Compound, Symmetry, Functional, Remark, Result
Ru₃AlNi₂, No. 156, DFT-r2SCAN, -, C44 103.1 GPa; Poisson's ratio (Hill) 0.289; longitudinal wave speed cL in a polycrystal 6.477 km/s; vt (polycrystal) 3.530 km/s; elastic Debye temperature θD 502.9 K
MgSr₂Zn, No. 123, MACE-MPA-0 (machine-learned potential), -, C44 22.23 GPa; Poisson's ratio (Hill) 0.221; longitudinal wave speed cL in a polycrystal 3.783 km/s; vt (polycrystal) 2.264 km/s; elastic Debye temperature θD 231.8 K
CdZn3Se3Te, P3m1, SevenNet-0 (machine-learned potential), -, C44 6.98 GPa; Poisson's ratio (Hill) 0.395; longitudinal wave speed cL in a polycrystal 3.404 km/s; vt (polycrystal) 1.421 km/s; elastic Debye temperature θD 160.6 K
SrGe2S3, P-3m1, PET-OMat-S (machine-learned potential), -, C44 50.00 GPa; Poisson's ratio (Hill) 0.241; longitudinal wave speed cL in a polycrystal 5.149 km/s; vt (polycrystal) 3.006 km/s; elastic Debye temperature θD 349.9 K
GaB₃As₃Sb, No. 156, DFT (LDA), -, C44 66.66 GPa; Poisson's ratio (Hill) 0.224; calculated Vickers hardness (empirical relation) 11.34 GPa; longitudinal wave speed cL in a polycrystal 6.091 km/s; vt (polycrystal) 3.634 km/s; elastic Debye temperature θD 471.5 K
Cd4Zn3S7, R3m, Stillinger-Weber (force field), -, C44 32.80 GPa; Poisson's ratio (Hill) 0.284; longitudinal wave speed cL in a polycrystal 5.303 km/s; vt (polycrystal) 2.913 km/s; elastic Debye temperature θD 342.5 K
BaReF₆, No. 148, DFT-PBEsol, -, C44 11.41 GPa; max. atomic spin moment ms 1.704 μ_B; Poisson's ratio (Hill) 0.043; longitudinal wave speed cL in a polycrystal 1.939 km/s; vt (polycrystal) 1.340 km/s; elastic Debye temperature θD 153.2 K
Ca₂LaO₃, No. 164, MACE-MPA-0 (machine-learned potential), -, C44 61.33 GPa; Poisson's ratio (Hill) 0.245; longitudinal wave speed cL in a polycrystal 6.420 km/s; vt (polycrystal) 3.731 km/s; elastic Debye temperature θD 495.1 K
kesterite Ag₂ZnSiSe₄, -, PET-MAD-S 1.6 (machine-learned potential), -, C44 15.00 GPa; Poisson's ratio (Hill) 0.381; longitudinal wave speed cL in a polycrystal 3.671 km/s; vt (polycrystal) 1.608 km/s; elastic Debye temperature θD 187.1 K
In₅B₂Sb₇, No. 119, PET-OMat-S (machine-learned potential), -, C44 28.52 GPa; Poisson's ratio (Hill) 0.301; calculated Vickers hardness (empirical relation) 3.250 GPa; longitudinal wave speed cL in a polycrystal 3.672 km/s; vt (polycrystal) 1.958 km/s; elastic Debye temperature θD 208.2 K
PbSnSSe, R3m, DFT (LDA), -, C44 54.91 GPa; Poisson's ratio (Hill) 0.254; longitudinal wave speed cL in a polycrystal 3.869 km/s; vt (polycrystal) 2.221 km/s; elastic Debye temperature θD 251.0 K
Pt₂AgCu₃, No. 123, EAM (force field), doubtful: it relaxed to a cell whose proportions differ from the given one's by over 8%, C44 72.32 GPa; Poisson's ratio (Hill) 0.350; longitudinal wave speed cL in a polycrystal 3.887 km/s; vt (polycrystal) 1.865 km/s; elastic Debye temperature θD 262.6 K
Cd₅S₃Te₂, No. 119, Stillinger-Weber (force field), -, C44 33.43 GPa; Poisson's ratio (Hill) 0.268; longitudinal wave speed cL in a polycrystal 4.059 km/s; vt (polycrystal) 2.284 km/s; elastic Debye temperature θD 248.6 K
ZrAgGa₂, No. 123, SevenNet-l3i5 (machine-learned potential), -, C44 25.75 GPa; Poisson's ratio (Hill) 0.384; longitudinal wave speed cL in a polycrystal 3.989 km/s; vt (polycrystal) 1.732 km/s; elastic Debye temperature θD 222.3 K
Mg3RhAg2, P4/mmm, PET-OMAD-S (machine-learned potential), -, C44 56.76 GPa; Poisson's ratio (Hill) 0.298; longitudinal wave speed cL in a polycrystal 4.431 km/s; vt (polycrystal) 2.377 km/s; elastic Debye temperature θD 309.6 K
PbSi₃Ge₄, No. 160, PET-MAD-S 1.6 (machine-learned potential), -, C44 32.32 GPa; Poisson's ratio (Hill) 0.266; longitudinal wave speed cL in a polycrystal 4.722 km/s; vt (polycrystal) 2.666 km/s; elastic Debye temperature θD 307.1 K
CsRbAuCl, No. 216, DFT-PBEsol, -, C44 6.52 GPa; Poisson's ratio (Hill) 0.282; longitudinal wave speed cL in a polycrystal 2.223 km/s; vt (polycrystal) 1.224 km/s; elastic Debye temperature θD 125.8 K
chalcopyrite MgSiAs₂, No. 122, DFT-PBEsol, -, C44 40.95 GPa; Poisson's ratio (Hill) 0.311; longitudinal wave speed cL in a polycrystal 5.239 km/s; vt (polycrystal) 2.742 km/s; elastic Debye temperature θD 319.4 K
TiMo₂N, No. 129, PET-OMAD-S (machine-learned potential), -, C44 98.17 GPa; Poisson's ratio (Hill) 0.306; longitudinal wave speed cL in a polycrystal 6.910 km/s; vt (polycrystal) 3.655 km/s; elastic Debye temperature θD 524.3 K
ScIn2Ga2N5, R3m, MACE-MPA-0 (machine-learned potential), -, C44 25.79 GPa; Poisson's ratio (Hill) 0.341; longitudinal wave speed cL in a polycrystal 5.553 km/s; vt (polycrystal) 2.725 km/s; elastic Debye temperature θD 377.3 K
CaRu₃B₂, No. 191, SevenNet-l3i5 (machine-learned potential), -, C44 106.1 GPa; Poisson's ratio (Hill) 0.341; longitudinal wave speed cL in a polycrystal 6.557 km/s; vt (polycrystal) 3.225 km/s; elastic Debye temperature θD 453.9 K
CaCo₂Si₂N, No. 139, MACE-MPA-0 (machine-learned potential), -, C44 70.06 GPa; Poisson's ratio (Hill) 0.289; longitudinal wave speed cL in a polycrystal 6.747 km/s; vt (polycrystal) 3.677 km/s; elastic Debye temperature θD 513.4 K
Zr₂Cu₃Ga, No. 166, PET-OMat-S (machine-learned potential), -, C44 44.59 GPa; Poisson's ratio (Hill) 0.306; longitudinal wave speed cL in a polycrystal 4.853 km/s; vt (polycrystal) 2.567 km/s; elastic Debye temperature θD 341.4 K
W₂Se₃Te, No. 187, PET-OMAD-S+D3(BJ) (machine-learned potential), -, C44 31.15 GPa; Poisson's ratio (Hill) 0.222